First-principles data

Crystal & Symmetry & Method & Result \\
\hline
LaPdAlGe2 & I-4m2 & DFT-r2SCAN & avg. Im ε_inter for λ from 800 to 2500 nm 28 \\
Tm4Os7Ge6 & Im-3m & DFT-r2SCAN & optical absorption per unit volume of a small spherical particle in water between 400 and 700 nm 12 μm²/μm³; optical absorption per unit volume of a small spherical particle in water between 700 and 1350 nm 5.1 μm²/μm³ \\
TmCoGe & Pnma & DFT-r2SCAN & elastic tensor component C44 89.6 GPa; elastic tensor component C55 76.9 GPa; elastic tensor component C66 75.6 GPa \\
V4Co2Si5 & Ibam & DFT-r2SCAN & V 3d partial density of states at the Fermi level per eV per V atom 0.79; Co 3d partial density of states at the Fermi level per eV per Co atom 0.54; Si 3p partial density of states at the Fermi level per eV per Si atom 0.079 \\
HfZrCo2Zn & Imm2 & DFT-r2SCAN & bulk modulus B0 148 GPa \\
Ca2Pd4CuSb3 & P-4m2 & DFT-r2SCAN & shortest Pd–Sb distance 2.56 Å; shortest Pd–Cu distance 2.59 Å; shortest Ca–Sb distance 3.38 Å \\
CoCr3P6Te2O24 & P1 & r2SCAN+U & volume 13 Å³/atom \\
Pd2PtGa & P4/mmm & DFT-r2SCAN & ε″ (interband, 3 eV) 15; ε″ (interband, 5 eV) 7.0 \\